First-principles data

1. initially bare Si0.5Ge0.5(100), with buckled dimers (p(2×2)), after adsorbing 13.1 H per nm², 1.23 nm² cell: r2SCAN+rVV10 (remark: a rebuilt layer, which a real surface needn't reach; from a provisional projection; one random arrangement of the alloy) mean ICOHP of the intact back bonds to Ge, Si before the modification (surface Si bonded to 1 H of the added atoms) -5.14 eV, mean ICOHP of the intact back bonds to Ge, Si after the modification (surface Si bonded to 1 H of the added atoms) -5.45 eV
2. a-GaZnO (Ga:Zn = 1:5), O atom (neighbours Zn at 1.96 Å (which has 4 O), Zn at 1.96 Å (4 O), Zn at 2.01 Å (4 O), Zn at 2.02 Å (4 O)), non-defective cell, melt-quench realization 7, spectrum broadened by 1 eV, photon energies calibrated using the experimental ZnO peak: LAK with a full core hole on r2SCAN geometries (remark: such values missed their lab check; a learned potential made the glass) onset of the O K-edge absorption (where the cross-section reaches 0.25 Mb) 531.57 eV, centroid of the O K-edge absorption (over 528 to 548 eV) 538.86 eV, peak energy of the O K-edge absorption (1st of 3 peaks) 534.2 eV, peak energy of the O K-edge absorption (2nd of 3 peaks) 537.5 eV, peak energy of the O K-edge absorption (3rd of 3 peaks) 545.2 eV